Calculated properties

1. amorphous Si3N4 with 4.3 NH2 and 4.3 NH per nm², reaction N-H* + TiBr4 → N-TiBr3* + HBr, 1.16 nm² cell, gas at 10 Pa: transition-state theory on rev-vdW-DF2//r2SCAN+rVV10 (remark: this method missed its lab check on sticking probabilities; its edge-sharing tetrahedra may be unusually reactive; one patch of a glass that a learned potential made; the adsorbed by-product has given its proton to another atom; the saddle may be that of another motion; the slab has a lower form) log10 of the rate constant of the reverse reaction in s⁻¹ at 250 °C 8.8
2. amorphous SiO2 with 4.1 OH per nm², reaction O-H* + RuCp2 → O-Ru(C5H5)* + CpH (RuCp2 = bis(cyclopentadienyl)ruthenium), 1.45 nm² cell, gas at 10 Pa: transition-state theory on r2SCAN+rVV10 (remark: this method missed its lab check on sticking probabilities; includes a surface proton's move; one patch of a glass that a learned potential made; the reference surface relaxed to a lower form; the slab has a lower form) log10 of the rate constant of the reverse reaction in s⁻¹ at 250 °C 12.0
3. amorphous HfO$_2$ with 6.7 OH/nm², reaction [C6H5S]* + HfCl4 → Cl* + [C6H5S]HfCl3 at a full inhibitor layer of benzenethiol (bound by PhSH + OH* → C6H5S* + H2O; 4.2 per nm²), 1.19 nm² cell, gas at 10 Pa: transition-state theory on r2SCAN+rVV10 (remark: not checked against measurements; in the adsorbed product the ligand only bridges to the surface; one patch of a glass that a learned potential made; other bonds change too; with estimated vibrations) log10 of the rate constant of the reverse reaction in s⁻¹ at 250 °C 4.8, Arrhenius desorption energy E$_{des}$ of the gaseous product, T = 250 °C 0.79 eV, log10 of the frequency factor for desorption of the gaseous product in s⁻¹ at 250 °C 19.7, lg(k$_{des}$/s⁻¹) for gaseous product desorption, T = 250 °C 12.0
4. pristine (100) surface of TiN, reaction MoCl5 → MoCl4* + Cl* at a full inhibitor layer of butanethiol (bound by BuSH → C4H9S* + ½ H2; 5.6 per nm²), 1.78 nm² cell, gas at 10 Pa: transition-state theory on optB88-vdW//r2SCAN+rVV10 (remark: not checked against measurements; from a constrained structure, not a true saddle; other bonds change too; the inhibitors move aside, over an unknown barrier; the reference layer relaxed to a lower form; the top may be a constrained point on the way into the layer; with estimated vibrations) log10 of the rate constant of the reverse reaction in s⁻¹ at 400 °C 0.3